DFT results

Si on C's site near the interface of SiO2 on 4H-SiC(11-20), 2.0 Å into the 4H-SiC from interface 2, at a site bonded to 4 Si by HISS (remark: one site in one model; a metastable level in HSE06; the same calculation in HSE06 missed its lab check) => trap energy E_T − E_V for the +1/0 transition, with E_V of 4H-SiC 0.85 eV